DFT results

According to r2SCAN, Zn₆S₂Te₃Se (space group P1) has a m_e* of 0.14 m_0.
At the r2SCAN level, InCdVBr₆ (space group P312) (remark: without LO-TO splitting) shows a maximum zone-center phonon frequency (no LO-TO splitting) of 211 cm⁻¹.
According to PET-OMat-S (machine-learned potential), Ni₄Mg₃In₅ (space group P4̄3m) has a formation energy from the elements of -0.12 eV/atom.
At the PBEsol level, K₃GeSe₃ (space group C2/m) (biaxially strained by -3.6% in the (010) plane, cell otherwise fixed) shows a direction-averaged in-plane stress σ_ip (positive for tension) of -2.263 GPa.
At the PET-OMat-S (machine-learned potential) level, CaLaPd₂Sb₂ (space group P3̄m1) (at the lattice parameters of BaLaPd₂Sb₂) shows a wavenumber of the lowest-lying optical phonon at the Brillouin zone centre (negative if imaginary) of 39.88 cm⁻¹.
At the r2SCAN level, IrCuAl₄ (space group C2/m) shows a formation energy from the elements of -0.43 eV/atom.
At the GAM level, LaRh₃Al₂ (space group P6/mmm) shows a formation energy from the elements of -0.71 eV/atom.
According to M06-2X, ordered AlAs₀.₅Sb₀.₅ (space group P3m1) (external pressure of 0.5 GPa) has a calculated band gap E_g of 3.00 eV.